Within PBE, Ta3 Zr2 (space group R-3m) is found to have a D(E) averaged from about 0.4 eV below to about 0.4 eV above EF of 1.507 states/eV per atom.